{"compound": "Pd7Sb", "space_group": "Fm-3m", "method": "PBEsol+DMFT", "largest persistent d-electron local moment in the paramagnet [μB]": 0.096, "max. d-shell μ_inst [μB]": 0.696, "quasiparticle mass enhancement factor m*/mb": 1.124}
{"compound": "Al2B3P4Sb", "space_group": "R3m", "method": "r2SCAN+SOC", "effective mass of electrons [m_e]": 0.35}
{"compound": "HfZr2O", "space_group": "Cmmm", "system": "on the lattice of HfTi2O", "method": "GGA-PBEsol", "electronic density of states near the Fermi level (within about 0.2 eV) [states/eV per atom]": 0.395, "Fermi velocity averaged over the Fermi surface [10⁵ m/s]": 5.284, "orientationally averaged unscreened plasma frequency [eV]": 5.068, "direction-averaged ρλ [10⁻¹⁶ Ω m²]": 11.78}
{"compound": "CuCd₂AlS₄", "space_group": "No. 82", "method": "GGA-PBEsol", "wavenumber of the lowest-lying optical phonon at the Brillouin zone centre (negative if imaginary) [cm^-1]": 60.90}